Simulation summary

Task: estimate the PET-OMat-S (machine-learned potential) result for Ni2SnPb7 [C2] (remark: doubtful: the cell and its end members may not have kept one structure).
Answer: energy relative to the composition-weighted average of NiSn₄ and NiPb₄ in their I4/mmm forms -1.183 meV/atom